{"compound": "K2TaNbO6", "space_group": "R3m", "method": "PW91", "me* [m₀]": 0.54}